{"formula": "the aqueous cleavage of the Si-O bond of Si(OH)3-OZr(OH)3 (a cluster model of a silicate of Zr) by water (helped by H3PO4)", "case": "3 further explicit waters, etchant at 1 mol/L, associative path", "xc": "r²SCAN-D4/SMD//B3LYP-D4", "remark": "this method missed its lab check; in ωB97M-V/SMD it lies below a neighboring minimum, so is no barrier from that side; includes the metal's uptake of water; the metal may hold too few waters; forms with a further bridge, which can be much lower, were left out", "ΔG‡(TS2, H transfer) measured from the separated reactants at 25 °C [kJ mol⁻¹]": -4.0}
{"formula": "the aqueous cleavage of the Si-O bond of Si(OSiH3)(OH)2-OSiH3 (a cluster model of SiO2) by HF with H3PO4", "case": "3 further explicit waters, etchant at 1 mol/L, its parts already together, associative path", "xc": "ωB97M-V/C-PCM//B3LYP-D4", "remark": "this method missed its lab check; in ωB97M-V/SMD it lies below a neighboring minimum, so is no barrier from that side", "ΔG‡(TS2, H transfer) measured from the separated reactants at 25 °C [kJ mol⁻¹]": 48.4}
{"formula": "the aqueous cleavage of the B-O bond of B(OH)2-OSi(OH)3 (a cluster model of borosilicate glass) by HF with H3O⁺", "case": "3 further explicit waters, etchant at 1 mol/L, its parts already together, associative path", "xc": "ωB97M-V/SMD//B3LYP-D4", "remark": "this method missed its lab check; in ωB97M-V/SMD it lies below a neighboring minimum, so is no barrier from that side", "ΔG‡(TS2, H transfer) measured from the separated reactants at 25 °C [kJ mol⁻¹]": 10.0}
{"formula": "aqueous cleavage of the Si-O bond of SiF2-O in the ring SiF2O(SiH2O) (a cluster model of strained SiO2) by water", "case": "3 further explicit waters, in pure water, associative path", "xc": "PBE0-D3(BJ)/SMD//B3LYP-D4", "remark": "this method missed its lab check; in ωB97M-V/SMD it lies below a neighboring minimum, so is no barrier from that side", "ΔG‡(TS2, H transfer) measured from the separated reactants at 25 °C [kJ mol⁻¹]": -41.5, "TS3 free energy vs. free reactants (H transfer with Si-O bond rupture, 25 °C) [kJ mol⁻¹]": -47.9}
{"formula": "aqueous cleavage of the Si-N bond of Si(NH2)3-NH2 (a cluster model of silicon nitride) by HO2⁻ (keeping its O-O bond)", "case": "3 further explicit waters, etchant at 1 mol/L, associative path", "xc": "r²SCAN-D4/SMD//B3LYP-D4", "remark": "this method missed its lab check; in ωB97M-V/SMD it lies below a neighboring minimum, so is no barrier from that side", "ΔG‡(TS2, H transfer) measured from the separated reactants at 25 °C [kJ mol⁻¹]": 22.8}
{"formula": "the aqueous cleavage of the Si-Si bond of SiH(SiH3)2-SiH3 (a cluster model of silicon) by water", "case": "3 further explicit waters, in pure water, direct path with no adduct", "xc": "ωB97M-V/SMD//B3LYP-D4", "remark": "this method missed its lab check; in ωB97M-V/SMD it lies below a neighboring minimum, so is no barrier from that side", "ΔG(separated reactants → TS2) at 25 °C with 2 H transfers in TS2 [kJ mol⁻¹]": 129.6}
{"formula": "silicon nitride Si-N hydrolysis (aqueous, H2PO4⁻-assisted, cluster model Si(OH)3-N(SiH3)2)", "case": "3 further explicit waters, etchant at 1 mol/L, associative path", "xc": "PBE0-D3(BJ)/SMD//B3LYP-D4", "remark": "this method missed its lab check; in ωB97M-V/SMD it lies below a neighboring minimum, so is no barrier from that side", "ΔG(separated reactants → TS2) for Si–N bond cleavage with transfer of hydrogen at 25 °C [kJ mol⁻¹]": 61.2}
{"formula": "Si(OH)3-OSiH3 + HF2⁻ + NH4⁺ reaction (aqueous, Si-O cleavage, SiO2 cluster model)", "case": "3 further explicit waters, etchant at 1 mol/L, its parts already together, associative path", "xc": "ωB97M-V/SMD//B3LYP-D4", "remark": "this method missed its lab check; in ωB97M-V/SMD it lies below a neighboring minimum, so is no barrier from that side", "ΔG‡(TS2, H transfer) measured from the separated reactants at 25 °C [kJ mol⁻¹]": 32.2}